Task: estimate the AM05 result for orthorhombic Hf$_2$Zr$_4$TiVN$_4$ (Imm2) (remark: doubtful: it includes the strain energy of another functional's geometry).
Answer: energy relative to the composition-weighted average of HfZr$_2$TiN$_2$ and HfZr$_2$VN$_2$ in their Amm2 forms 0.490 meV atom⁻¹